DFT results

[rev-vdW-DF2] bare Ru(0001) surface, ordered monolayer of the thiol C12H26S (R-SH → RS* + ½ H2, R = dodecyl), 5.29 molecules per nm², 1 per cell: number of gauche torsions along the tails, Ng = 0 per cell, avg. no. of bonds to substrate = 3 per molecule, mean bonding distance between sulfur in the molecule and ruthenium in the surface = 2.34 angstrom
[rev-vdW-DF2] bare Cu(100) surface, ordered monolayer of the phosphonic acid C10H6F17O3P (R-PO(OH)2 → RPO3H* + ½ H2, R = 1H,1H,2H,2H-perfluorodecyl), 2.25 molecules per nm², 1 per cell: number of gauche torsions along the tails, Ng = 0 per cell, avg. no. of bonds to substrate = 4 per molecule, mean bonding distance between oxygen in the molecule and copper in the surface = 2.15 angstrom
[rev-vdW-DF2] bare W(110), ordered monolayer of the alcohol C18H38O (R-OH → RO* + ½ H2, R = octadecyl), 3.54 molecules per nm², 1 per cell: number of gauche torsions along the tails, Ng = 0 per cell, avg. no. of bonds to substrate = 3 per molecule, mean bonding distance between oxygen in the molecule and tungsten in the surface = 2.20 angstrom
[rev-vdW-DF2] clean TiN(100) surface, ordered monolayer of the phosphonic acid C8H19O3P (R-PO(OH)2 → RPO3* + H2, R = octyl), 4.48 molecules per nm², 2 per cell: number of gauche torsions along the tails, Ng = 0 per cell, avg. no. of bonds to substrate = 2.5 per molecule, mean bonding distance between oxygen in the molecule and titanium in the surface = 1.91 angstrom
[rev-vdW-DF2] bare monoclinic WO3(001), ordered monolayer of the thiol C18H38S (R-SH → RS* + H*, R = octadecyl, H* on a surface anion), 3.69 molecules per nm², 2 per cell (remark: protons moved, so the layer isn't quite the equation's product): number of gauche torsions along the tails, Ng = 0 per cell, avg. no. of bonds to substrate = 1 per molecule, mean bonding distance between sulfur in the molecule and tungsten in the surface = 2.86 angstrom
[rev-vdW-DF2] pristine anatase TiO2(101), ordered monolayer of the carboxylic acid C12H24O2 (R-COOH → RCOO* + H*, R = undecyl, H* on a surface anion), 3.45 molecules per nm², 2 per cell: number of gauche torsions along the tails, Ng = 0 per cell, avg. no. of bonds to substrate = 1.5 per molecule, mean bonding distance between oxygen in the molecule and titanium in the surface = 2.04 angstrom
[rev-vdW-DF2] bare Co(0001) surface, ordered monolayer of the amine C4H11N (R-NH2 → RNH2*, R = butyl), 4.76 molecules per nm², 1 per cell: number of gauche torsions along the tails, Ng = 0 per cell, avg. no. of bonds to substrate = 1 per molecule, N–Co adsorption bond length (N of the molecule, Co of the surface) = 2.13 angstrom
[rev-vdW-DF2] β-Si3N4(0001) with 6.0 OH and 6.0 NH per nm², ordered monolayer of the silanetriol C12H28O3Si (O-H* + R-Si(OH)3 → O-Si(OH)2R* + H2O, R = dodecyl), 2 molecules per nm², 1 per cell (remark: the silanes aren't cross-linked): number of gauche torsions along the tails, Ng = 0 per cell, avg. no. of bonds to substrate = 1 per molecule, Si–O adsorption bond length (Si of the molecule, O of the surface) = 1.65 angstrom
[rev-vdW-DF2] bare Mo(110) surface, ordered monolayer of the thiol C4H10S (R-SH → RS* + ½ H2, R = butyl), 3.58 molecules per nm², 1 per cell: number of gauche torsions along the tails, Ng = 0 per cell, avg. no. of bonds to substrate = 3 per molecule, mean bonding distance between sulfur in the molecule and molybdenum in the surface = 2.47 angstrom
[rev-vdW-DF2] bare monoclinic ZrO2(-111), ordered monolayer of the sulfonic acid C18H38O3S (R-SO3H → RSO3* + H*, R = octadecyl, H* on a surface anion), 2.25 molecules per nm², 1 per cell: number of gauche torsions along the tails, Ng = 0 per cell, avg. no. of bonds to substrate = 2 per molecule, mean bonding distance between oxygen in the molecule and zirconium in the surface = 2.25 angstrom
[rev-vdW-DF2] bare Au(111) surface, ordered monolayer of the alkyne C20H38 (R-C≡CH → RCC* + ½ H2, R = octadecyl), 5.49 molecules per nm², 2 per cell (remark: without the herringbone reconstruction): number of gauche torsions along the tails, Ng = 0 per cell, avg. no. of bonds to substrate = 2.5 per molecule, mean bonding distance between carbon in the molecule and gold in the surface = 2.24 angstrom
[rev-vdW-DF2] bare Pt(111) surface, ordered monolayer of the thiol C11H24S (R-SH → RS* + ½ H2, R = undecyl), 3.75 molecules per nm², 1 per cell: number of gauche torsions along the tails, Ng = 0 per cell, avg. no. of bonds to substrate = 3 per molecule, mean bonding distance between sulfur in the molecule and platinum in the surface = 2.51 angstrom
[rev-vdW-DF2] clean alpha-Al2O3 (0001), ordered monolayer of the carboxylic acid C5H10O2 (R-COOH → RCOO* + H*, R = butyl, H* on a surface anion), 2.56 molecules per nm², 1 per cell: number of gauche torsions along the tails, Ng = 0 per cell, avg. no. of bonds to substrate = 1 per molecule, O–Al adsorption bond length (O of the molecule, Al of the surface) = 1.80 angstrom
[rev-vdW-DF2] OH-terminated α-cristobalite SiO2(101) (single silanols, 4.9 nm⁻²), ordered monolayer of the silanetriol C11H26O4Si (O-H* + R-Si(OH)3 → O-Si(OH)2R* + H2O, R = 11-hydroxyundecyl), 4.9 molecules per nm², 2 per cell (remark: the silanes aren't cross-linked): number of gauche torsions along the tails, Ng = 0 per cell, avg. no. of bonds to substrate = 1 per molecule, mean bonding distance between silicon in the molecule and oxygen in the surface = 1.67 angstrom
[rev-vdW-DF2] bare Ag(111), ordered monolayer of the phosphonic acid C4H11O3P (R-PO(OH)2 → RPO3H* + ½ H2, R = butyl), 3.97 molecules per nm², 2 per cell: number of gauche torsions along the tails, Ng = 0 per cell, avg. no. of bonds to substrate = 3 per molecule, mean bonding distance between oxygen in the molecule and silver in the surface = 2.38 angstrom
[rev-vdW-DF2] bare (001) surface of the monoclinic polymorph of HfO2, ordered monolayer of the thiol C11H24OS (R-SH → RS* + H*, R = 11-hydroxyundecyl, H* on a surface anion), 2.53 molecules per nm², 2 per cell (remark: includes a rearrangement of the surface): number of gauche torsions along the tails, Ng = 0 per cell, avg. no. of bonds to substrate = 1.5 per molecule, mean bonding distance between sulfur in the molecule and hafnium in the surface = 2.68 angstrom